{"formula": "the intermediate in the aqueous cleavage of the Ga-O bond of Ga(OH)2(H2O)-OGa(OH)2(H2O) (a cluster model of Ga2O3) by HF", "case": "3 further explicit waters, etchant at 1 mol/L, a path on which the metal first binds the new group; at this point: with the bond whole and a new group other than water on the metal", "xc": "B3LYP-D4/C-PCM", "Ga-O distance (bond to the leaving group) [Å]": 1.896, "Ga-F distance (new bond) [Å]": 1.826, "angle between the new bond and the bond to the leaving group [degrees]": 104}